Simulation summary

When butanethiol adsorbed on Si(110) at 1 ML H coverage (one H on every top-layer Si) (slab cell with a surface area of 1.25 nm²) is calculated with r²SCAN+rVV10, the change in surface dipole moment per simulation cell upon adsorption (positive when its positive end faces outward) is -0.02 e Å, the adsorption-energy ZPE correction is 0.01 eV and the harmonic entropy change of adsorption, ΔS$_{ads}$(250 °C, 1 bar) is -160 J/(mol K).
When the formation of MoCl$_3$* and N* from MoNCl$_3$* on the Mo/N-terminated β-Mo$_2$N(001) slab is calculated with RPBE//rev-vdW-DF2 (remark: this method puts whole depositions too far uphill), the ΔE$_{rxn}$ (species adsorbed separately) is 0.57 eV.
We ran r²SCAN+rVV10 on rescaled rev-vdW-DF2 geometries on substitutional Sb on one Si site 1.9 Å below the Si-terminated TaSi$_2$(10$\bar{1}$2) surface (remark: the same calculation in rev-vdW-DF2 missed its lab check on pure metals) and found that its reaction energy of Sb-for-Si substitution by SbH$_3$ gas, with 3/2 H$_2$(g) and solid Si as by-products is 0.24 eV and its impurity segregation energy, E(this site) − E(same site type 4.2 Å deep) is -0.11 eV.
When one Ne atom in standard-density a-SiO$_2$ network prepared by the bond-switch technique (most favorable site in one cell, center to nearest glass atom 3.1 Å before insertion, shortest contact after insertion 3.10 Å for Ne–O, no thermal motion) is calculated with r²SCAN+rVV10 (remark: the glass is a bond-switching model), the Bader topological charge of Ne is -0.01 e, the maximum displacement magnitude among the glass matrix atoms is 0.01 Å and the strain energy E$_{strain}$ of the host glass is 0.00 eV.
When BPd$_2$ [Pnnm, orthorhombic] ((001) surface orientation, [100] transport direction, no grain boundaries, purely diffuse surface scattering) is calculated with r²SCAN + a Boltzmann size-effect model (remark: not checked against measurements; its bulk resistivity comes from a calculation that missed its lab check), the electrical resistivity at T = 295 K for a square cross-section interconnect line with 5 nm width is 38.6 μΩ-cm, the electrical resistivity at T = 295 K for a square cross-section interconnect line with 10 nm width is 23.6 μΩ-cm and the electrical resistivity at T = 295 K for a square cross-section interconnect line with 20 nm width is 16.2 μΩ-cm.
We ran transition-state theory on r²SCAN+rVV10 on the reaction [C2H5O]* + MoF6 → F* + [C2H5O]MoF5 at a full inhibitor layer of ethanol (bound by EtOH + OH* → C2H5O* + H2O; 5.4 per nm²) on amorphous Al2O3 with 7.2 OH per nm² (1.11 nm² cell, gas at 10 Pa) (remark: not checked against measurements; a higher saddle may lie on the way; from a constrained structure, not a true saddle; one patch of a glass that a learned potential made; the slab has a lower form; with estimated vibrations) and found that its log10 of the net rate per site in s⁻¹ at 250 °C, for this reaction in the absence of competing ones is 2.6, its log10 of the net rate per site in s⁻¹ at 400 °C, for this reaction in the absence of competing ones is 1.7 and its log10 of the net rate per site in s⁻¹ at 550 °C, for this reaction in the absence of competing ones is 1.2.
We ran HSE06 + Boltzmann transport with a constant relaxation time on CaGe$_2$ [P6$_3$mc, hexagonal] (r²SCAN geometry) (remark: the same calculation in r2SCAN missed its lab check on Hall coefficients for a constant mean free path; the mean Hall coefficient's sign depends on the scattering that is assumed) and found that its ordinary Hall coefficient R$_0$ at 295 K in a weak field parallel to a (negative for electron-like carriers) is 45.6 ×10⁻¹⁰ m³/C, its low-field ordinary R$_H$ (295 K, H ∥ c) is -1.53 ×10⁻¹⁰ m³/C and its low-field ordinary Hall constant at 295 K, averaged over field directions (positive if hole-like) is 29.9 ×10⁻¹⁰ m³/C.
We ran r²SCAN+rVV10 on a free-standing (011) film of 7 cation layers cut from non-polar orthorhombic (Pbcn) ZrO2 (indexed on a 5.0 × 5.6 × 5.2 Å cell, bare) (remark: not checked against measurements) and found that its E$_{rel}$ of the parent crystal (reference: bulk monoclinic P21/c) is 142.5 meV per cation.
We ran r²SCAN-D4//ωB97X-D3(BJ) on the electron-impact fragmentation of AuCl(CO) gas into the cation Au(CO)⁺ and the atomic anion Cl⁻ (remark: not checked against measurements) and found that its 0 K thermochemical limit for the reaction is 9.01 eV.
When the technetium–thallium neutral-atom pair in isolation (spin treatment: unrestricted, state: lowest found) is calculated with scalar-relativistic r²SCAN, the ⟨S²⟩ at 0.9 Å is 0.00, the ⟨S²⟩ at 1 Å is 0.00, the ⟨S²⟩ at 1.1 Å is 2.01, the ⟨S²⟩ at 1.2 Å is 0.00, the ⟨S²⟩ at 1.3 Å is 0.00 and the ⟨S²⟩ at 1.4 Å is 0.00.
We ran scalar-relativistic ωB97M-V on the selenium–antimony neutral-atom pair in isolation (lowest-energy state found, with respect to the isolated atoms) (remark: not checked against measurements) and found that its interatomic potential energy U(r) at r = 0.3 Å is 10317.6 eV, its interatomic potential energy U(r) at r = 0.35 Å is 7000.2 eV, its interatomic potential energy U(r) at r = 0.4 Å is 4940.8 eV, its interatomic potential energy U(r) at r = 0.45 Å is 3476.5 eV, its interatomic potential energy U(r) at r = 0.5 Å is 2512.3 eV and its interatomic potential energy U(r) at r = 0.6 Å is 1421.5 eV.
We ran DFT (r2SCAN) on an In atom (with a share of the trapped electrons; neighbours O at 2.10, 2.11, 2.13 and 2.54 Å; nearest metal In at 2.98 Å; 1.7 Å from the defect) at an O vacancy (charge 0; the missing O was bonded to 4 In; nearest metals In at 1.7 Å, In at 1.9 Å, In at 2.4 Å, In at 2.7 Å and In at 3.6 Å) in amorphous indium gallium zinc oxide with an atomic ratio of In:Ga:Zn = 2:1:1 (remark: a learned potential made the glass) and found that its sphere-projected s population difference for the same atom (defective minus defect-free) is 0.10.
We ran hybrid DFT (HSE06) on an oxygen-site vacancy complexed with nitrogen on the oxygen site in B4 OZn (charge 0, spin 1/2, about Cs symmetry, nucleus: Zn with 3 O at 1.94 to 1.95 Å, with the most spin, mean of 2 alike) (remark: this charge is never the stable one; the isotropic part lacks core polarization) and found that its isotropic part of the zinc-67 hyperfine coupling is 106 MHz and its ⁶⁷Zn anisotropic hyperfine constant b (A∥ = a + 2b) is 6.41 MHz.
We ran r²SCAN+rVV10 on a rutile (110) TiO$_2$/ZrO$_2$ SL (period: 2 + 1 cation planes, stress: zero, space group: P$\bar{1}$) (remark: not checked against measurements; the rutile cell can't hold a distortion that may lower it) and found that its average Ti bond length is 1.947 Å, its min. Ti bond length is 1.818 Å, its Ti effective coordination number is 5.2, its maximum Ti displacement from the ideal position is 0.24 Å, its average Zr bond length is 2.059 Å and its min. Zr bond length is 2.032 Å.
We ran DFT (PBEsol) on the Σ5 (430)/(100)[001] asymmetric tilt grain boundary in CsCl-type IrAl (remark: not checked against measurements) and found that its grain-boundary energy, γ$_{GB}$ is 1.488 J/m^2.
When an O atom (neighbours Ga at 1.84 Å (which has 4 O), In at 2.11 Å (5 O), In at 2.21 Å (6 O); 2.57 Å from the defect) at an O vacancy (charge 0; the missing O was bonded to 2 In and 2 Ga; nearest metals Ga at 1.8 Å, In at 1.9 Å, Ga at 2.2 Å, In at 2.7 Å and Ga at 3.3 Å) in amorphous InGaO_x (In/Ga = 3/1) is calculated with r²SCAN ΔSCF (remark: not checked against measurements; a learned potential made the glass; it may ionize in a larger cell), the O 1s BE shift vs. mean O BE of the defect-free film is 0.12 eV.